According to r2SCAN meta-GGA, a (331) slab of PtIn6Ga2O8 in Fm-3m (terminated by In2O (out of In3GaO), with half a plane of O, 2 O, InGa (out of In3GaO) and Pt beneath) has an outward shift δz of outer In atoms with respect to mid-slab of -0.25 Å and an outward shift δz of outer O atoms with respect to mid-slab of -0.06 Å.

According to r2SCAN meta-GGA, the (001) surface of Li2SeO4·H2O in P21 (ending in H over O) has an outward shift δz of outer H atoms with respect to mid-slab of -1.22 Å.

At the r2SCAN+U level, the (121) surface of TlCrO3 in Pnma (ending in O over 2 O) shows an outward shift δz of outer O atoms with respect to mid-slab of -0.20 Å.

According to r2SCAN meta-GGA, a (010) slab of diruthenium trisilicide (Ru2Si3) in Pbcn (Ru-terminated, with 2 Si and Ru beneath) has an outward shift δz of outer Ru atoms with respect to mid-slab of -0.08 Å.

According to r2SCAN+U+rVV10, the (100) surface of Ni(N2H5)2(SO4)2 in P-1 (ending in O (out of SO2) over H, SO (out of SO2) and O) has an outward shift δz of outer O atoms with respect to mid-slab of -0.42 Å.

At the r2SCAN meta-GGA level, a (001) slab of Pd5InSe in P4/mmm (terminated by half a plane of Se, with 2 Pd beneath) shows an outward shift δz of outer Se atoms with respect to mid-slab of -0.27 Å.

At the r2SCAN+rVV10 level, a (10-10) slab of Ba3TeS2 in P-3m1 (terminated by Ba (out of BaS), with S (out of BaS) and BaTe beneath) shows an outward shift δz of outer Ba atoms with respect to mid-slab of -0.34 Å.

According to r2SCAN meta-GGA, a (10-12) slab of Zr2N2Se in P63/mmc (Zr-terminated, with N beneath) has an outward shift δz of outer Zr atoms with respect to mid-slab of -0.24 Å.